With r2SCAN, we obtain for Ru→Ni substitution (Ru in place of Ni) at the Σ3 (111)[1-10] symmetric tilt GB in CsCl-structure NiAl (solute concentration at the boundary of 1 atom/0.57 nm²) (remark: not checked against measurements) a ΔE_seg for the lowest-energy segregation site, bulk NiAl substitutional reference (negative = attractive) of -0.18 eV.
Calculations on the Cu_Ni substitutional defect at the coincidence interface between NiAl(110) and O-terminated SiO2(0001) (α-quartz) (most compressed Ni site substituted (one solute per 1.74 nm²), 15:8 commensurate cells, misorientation 30°, SiO2 strains 2.9% and 0.8%) with r2SCAN (remark: not checked against measurements; an idealized interface, with no sites tried inside the SiO2; the partner has distorted) yield a solute segregation energy, referenced to a substitutional site in bulk NiAl (negative values favour segregation) of -0.13 eV.
With r2SCAN, we obtain for Si_Ni substitutional defect at the coincidence-site interface of NiAl(110) and Ta-terminated WC-structured TaN(0001) (most compressed Ni site substituted (one solute per 1.51 nm²), 13:20 commensurate cells, misorientation 16.1°, TaN strains 1.5% and -0.6%) (remark: not checked against measurements; an idealized interface, with no sites tried inside the TaN) a solute segregation energy, referenced to a substitutional site in bulk NiAl (negative values favour segregation) of 0.09 eV.
Calculations on Ni substituting for Al at the coincidence interface of NiAl(110) with Si-terminated 3C-SiC(111) (substituting on the most open Al site, one antisite atom per 1.16 nm², matched at 10:14 surface cells, rotated by 10.9°, SiC strained by 1.4% and -0.6%) with r2SCAN (remark: not checked against measurements; an idealized interface, with no sites tried inside the SiC) yield a solute segregation energy, referenced to a substitutional site in bulk NiAl (negative values favour segregation) of -0.37 eV.
Calculations on Ni substituting for Al at the metastable form of the coincidence interface of NiAl(110) with N-terminated wurtzite AlN(000-1) (AlN strained 3.7% and -2.7% to fit a 8:11 surface-cell match at 12.4°, antisite density one per 0.93 nm²) with RPBE (remark: not checked against measurements; an idealized interface, with no sites tried inside the AlN; the clean interface may be only metastable) yield a ΔE_seg for the lowest-energy segregation site, bulk NiAl substitutional reference (negative = attractive) of -0.49 eV.
Calculations on Ni substituting for Al at the coincidence interface of NiAl(110) with bcc Ta(110) (one antisite atom per 0.70 nm², matched at 2:3 surface cells, rotated by 0°, Ta strained by 0.1% and 0.1%) with PBEsol (remark: not checked against measurements; an idealized interface, with no sites tried inside the Ta) yield a ΔE_seg for the lowest-energy segregation site, bulk NiAl substitutional reference (negative = attractive) of -0.32 eV.